- GaAlO3 (space group R3c): PBEsol K0 230 GPa
- MoPd2Ir (space group Cmcm): r²SCAN+SOC average volume per atom 14.7 Å³ per atom
- ZrSn3Se8 (space group R-3m): rVV10 near-Fermi-level density of states (DOS, window half-width ≈ 0.4 eV) 0.408 states/eV per atom, G_VRH 13.40 GPa, Hill Young's modulus EH 35.63 GPa, C11 80.97 GPa, C12 29.58 GPa, C13 20.26 GPa
- Hf2GaBi3 (space group P-4m2): PET-OMat-S (machine-learned potential) lowest zone-center optical phonon frequency (negative if imaginary) 54.43 cm⁻¹
- NiCu2Si (space group I-4m2): PBEsol Debye temperature derived from elastic moduli 400.4 K
- YZr2N3 (space group I4/mmm): rev-vdW-DF2 enthalpy of formation -1.95 eV atom⁻¹
- ordered SrRu2GeAs0.5P0.5 (space group Amm2): AM05 (remark: doubtful: it includes the strain energy of another functional's geometry) enthalpy of formation -0.64 eV atom⁻¹
- KTaF6 (space group P42/mcm): vdW-DF (remark: doubtful: it includes the strain energy of another functional's geometry) enthalpy of formation -3.56 eV atom⁻¹
- BaWF6 (space group R-3m): B3LYP (remark: doubtful: a missing or small moment may come from starting with too little spin, or none) calculated direct gap Eg,dir 1.881 eV
- PbTiF6 (space group Fm-3m), [001] axis strained uniaxially by -1.5%: r2SCAN lowest zone-center optical phonon frequency (negative if imaginary) -49.91 cm⁻¹, ε∞ (isotropic average) 2.396, directionally averaged long-wavelength refractive index 1.548, extraordinary minus ordinary refractive index 0.001
- Mg2PbSnS4 (space group Pmm2), in the Mg2PbSnSe4 lattice: PBEsol calculated direct gap Eg,dir 1.234 eV
- beta-Al2TiO5 (space group Cmcm), (100) biaxial strain, ε = -0.75%: r2SCAN static dielectric constant 13.3
- PbSnSeS (space group C2/m): r2SCAN largest normal-mode wavenumber at the simulation cell's Brillouin-zone center 198.1 cm⁻¹
- NaTl2InBr4 (space group P2/m): PBEsol (remark: doubtful) ε∞ (isotropic average) 5.286, directionally averaged long-wavelength refractive index 2.299
- Zn2CdTeO6 (space group R3): r²SCAN-L electron effective mass m* 0.22 mₑ
- LiAgZn2 (space group Fm-3m): LDA calculated band gap 0.00 eV